{"formula": "MoF₂ adsorbed on Mo(110) already carrying 6.2 I adatoms per square nanometre", "case": "simulation cell of 1.12 nm² in the surface plane", "xc": "RPBE//rev-vdW-DF2", "remark": "the same calculation in rev-vdW-DF2 missed its lab check on clean surfaces", "formation energy (against Mo(s), HF(g) and H2(g)) [eV]": 0.06, "change in adsorption energy from the clean surface (positive if weaker) [eV]": 1.48}
{"formula": "gaseous PtF6", "xc": "r²SCAN-D4//ωB97X-D3(BJ)", "remark": "the singlet is spin-contaminated, so the true gap may be twice this; strong spin-orbit coupling is left out", "energy of the singlet relative to the triplet [kJ/mol]": 15.9}